Relaxed structures from a DFT study of Ru(CH2C(CH)CH2) adsorbed on Ru(0001) precovered with 11.8 O per nm²

They can include metastable forms and reference structures, such as a clean host or a free molecule. Learned potentials proposed many of the starting structures, and made any amorphous part.

A slab (C4H5O12Ru65), relaxed in rev-vdW-DF2 with the first 32 atoms held:
86
Lattice="10.8425 0 0 -5.4212 9.3898 0 0 0 25" pbc="T T F"
Ru 0 1.565 6
Ru 2.711 1.565 6
Ru 5.421 1.565 6
Ru 8.132 1.565 6
Ru -1.355 3.912 6
Ru 1.355 3.912 6
Ru 4.066 3.912 6
Ru 6.777 3.912 6
Ru -2.711 6.26 6
Ru 0 6.26 6
Ru 2.711 6.26 6
Ru 5.421 6.26 6
Ru -4.066 8.607 6
Ru -1.355 8.607 6
Ru 1.355 8.607 6
Ru 4.066 8.607 6
Ru 1.355 0.783 8.138
Ru 4.066 0.783 8.138
Ru 6.777 0.783 8.138
Ru 9.487 0.783 8.138
Ru 0 3.13 8.138
Ru 2.711 3.13 8.138
Ru 5.421 3.13 8.138
Ru 8.132 3.13 8.138
Ru -1.355 5.477 8.138
Ru 1.355 5.477 8.138
Ru 4.066 5.477 8.138
Ru 6.777 5.477 8.138
Ru -2.711 7.825 8.138
Ru 0 7.825 8.138
Ru 2.711 7.825 8.138
Ru 5.421 7.825 8.138
Ru 2.707 1.571 10.233
Ru 5.415 1.562 10.21
Ru 8.131 1.573 10.242
Ru -1.353 3.925 10.226
Ru 4.069 3.893 10.228
Ru 6.767 3.878 10.195
Ru 1.353 8.626 10.235
Ru -0.002 1.554 10.258
Ru 1.365 3.93 10.25
Ru 2.694 6.249 10.259
Ru -2.698 6.255 10.251
Ru 0.023 6.266 10.283
Ru 5.416 6.293 10.261
Ru -4.098 8.603 10.288
Ru -1.322 8.607 10.252
Ru 4.067 8.595 10.276
Ru 6.704 5.338 12.295
Ru -0.064 3.079 12.409
Ru 8.192 3.093 12.381
Ru -1.353 5.427 12.394
Ru 2.748 7.835 12.445
Ru -2.673 7.923 12.351
Ru 6.815 0.698 12.476
Ru 4.029 0.758 12.522
Ru 2.683 2.956 12.451
Ru 5.36 3.166 12.503
Ru 4.21 5.575 12.47
Ru 1.32 0.701 12.601
Ru 9.452 0.791 12.594
Ru 1.245 5.462 12.551
Ru 0.058 7.78 12.587
Ru 5.499 7.759 12.9
O 2.809 4.631 13.441
O 6.812 2.382 13.616
O 5.435 0.061 13.691
O 4.061 2.33 13.747
O 1.284 2.392 13.718
O -1.383 2.47 13.766
O 5.486 4.698 13.76
O 3.858 6.994 13.805
O -2.688 9.299 13.8
O 2.657 9.32 13.782
O 10.782 0.089 13.865
Ru -3.098 6.366 14.171
C -1.464 5.277 14.534
C -0.195 5.936 14.705
O 6.28 7.275 14.71
C -0.109 7.37 14.728
C 1.011 5.211 14.802
H 0.975 4.139 15.005
H -1.555 4.271 14.969
H -1.004 7.909 15.056
H 1.88 5.739 15.199
H 0.813 7.776 15.159
